DFT results

## polar o-ZrO2 co-doped on the cation sublattice with Y (3.12%) and Ta (3.12%), cell and ions relaxed to zero stress, single Zr30YTaO64 SQS cell
DFT-r2SCAN results
remark: not checked against measurements
a-axis lattice parameter: 5.289 Å
cell length b: 5.076 Å
c-axis length: 5.102 Å

## the reaction CH3CHC* → CH2CHC* + H* on Si-terminated TaSi2(10-12)
harmonic transition-state theory on rev-vdW-DF2 results
remark: this method missed its lab check on barriers; the surface itself rearranges
common logarithm of the rate constant of the back reaction in s⁻¹ per site, at 300 °C and unit coverages: 4.6

## NF3/amorphous InGaZnO4 adsorption system with a bare substrate, coverage 0.86 × 10¹⁴ cm⁻², molecular state
rev-vdW-DF2//r²SCAN+rVV10 results
remark: not checked against measurements; one small patch, and a learned potential made the glass; at best metastable, as a reacted form is lower in r2SCAN+rVV10
adsorption energy, negative when adsorption is favourable: -0.31 eV

## a-Si3N4 surface bearing 4.3 NH2 groups and 4.3 NH groups per nm², reaction N-H* + ZrCl4 → N-ZrCl3* + HCl, 1.16 nm² supercell, gas pressure 10 Pa
transition-state theory on rev-vdW-DF2//r²SCAN+rVV10 results
remark: this method missed its lab check on sticking probabilities; an unconfirmed saddle; its edge-sharing tetrahedra may be unusually reactive; one patch of a glass that a learned potential made; the slab has a lower form; with estimated vibrations
Arrhenius activation energy referenced to the adsorbed state at 250 °C: 1.02 eV
log10 of the forward rate constant from the adsorbed state (s⁻¹) at 250 °C: 2.8
log10(k_rev/s⁻¹) at 250 °C: 10.7
log10 of the reaction probability per impingement at T = 250 °C: 0.0

## Ge(110), with one H on each top Ge atom, etch step (*Ge)(*GeH)GeF2 + F2(g) → (*Ge)GeF3 + *GeHF (F2 breaking the Ge-Ge chain bond; once the site has reacted with 1 HF), 1.36 nm² cell
r²SCAN+rVV10 results
remark: its k-points omit Γ, so the gap may be too wide
theoretical thin-slab energy gap before the reaction step, taking surface states into account: 2.04 eV
theoretical electronic band gap of the product-adsorbed thin slab, with surface states included: 2.07 eV

## diamond (C), substitutional vanadium, defect charge +1, V relaxes away from the ideal site
r²SCAN + T-matrix results
remark: not checked against measurements
ν_res for phonon scattering: 8.9 THz

## wurtzite-structure GaN containing 8.33 at.% zinc and 8.33 at.% silicon relative to total cations, (0001) film, ε_xx = ε_yy = -2%, single SQS cell (Ga40Zn4Si4N48)
DFT-PBEsol results
remark: not checked against measurements
stiffened longitudinal acoustic velocity along c: 8.28 km/s

## polar orthorhombic (Pca21) Hf0.5Zr0.5O2 with uncompensated vacancies on 1.56% of the O sites, stress-free, one quasi-random Hf16Zr16O63 cell, uniform polarization reversal with oxygen crossing the cation planes, through Pbcm
DFT-PBEsol results
remark: not checked against measurements
ΔE_sw (switching barrier): 141.1 meV per formula unit
E_reversed − E_initial (dopants fixed in place): -0.1 meV per formula unit
½ΔP on switching, c-axis component: 66.1 μC cm⁻²

## gas-phase reaction e + ZrFCl → ZrCl + F⁺ + 2e
ωB97M-V//ωB97X-D3(BJ) results
remark: not checked against measurements; a ground state's spin is unsure
0 K thermochemical limit for the reaction: 24.26 eV

## c-BN, C_N–H_i pair, charge 0, atom: N with 4 B at 1.55 to 1.58 Å, 1.9 Å from the defect
r²SCAN ΔSCF results
remark: such values missed their lab check
ΔE_B(N 1s) relative to the perfect crystal: 0.07 eV
initial-state contribution to the N 1s core-level shift relative to the perfect crystal: 0.15 eV
final-state contribution to the N 1s core-level shift relative to the perfect crystal: -0.08 eV

## Co_4 on TiN(111) whose next N layer is fully replaced by O, lowest-lying isomer found, unreacted with the support
r²SCAN+rVV10 results
remark: this method missed its lab check; an idealized termination
binding energy per atom relative to isolated adatoms (positive = bound): 0.14 eV
per-atom atomization energy of the supported cluster, to free atoms and the bare surface: 3.00 eV
fragmentation energy into adsorbed clusters of 2 and 2 atoms: 1.26 eV

## amorphous oxide with a metal composition of In:Ga:Zn = 3:2:1, In atom (neighbours O at 2.06, 2.08, 2.18 and 2.36 Å; H at 1.73 Å; nearest metal Zn at 2.93 Å; 1.73 Å from the defect) at an O vacancy holding two H (charge 0; as two H on metals; the missing O was bonded to 2 In and 1 Zn; nearest metals In at 2.0 Å, Zn at 2.3 Å, In at 2.4 Å, Ga at 2.8 Å and Ga at 3.4 Å)
HSE06 ΔSCF on r²SCAN geometries results
remark: not checked against measurements; a learned potential made the glass
E_B(In 3d) − ⟨E_B(In 3d, defect-free film)⟩: -0.14 eV